Simulation summary

DD-PBE0 on HSE06 geometries run on zinc-blende silicon carbide, Fe substitutional on Si (Fe(Si)), 3C polytype, charge 0, spin 2, about C3v symmetry, nucleus: Si with 4 C at 1.86 to 1.89 Å, 3.09 Å from the atom with the most spin, mean of 6 alike (remark: may be spin-contaminated; the isotropic part lacks core polarization) finished: A_iso(²⁹Si) = -5.81 MHz, axial spin-dipolar term b of the ²⁹Si A-tensor (A∥ = a_iso + 2b) = -0.81 MHz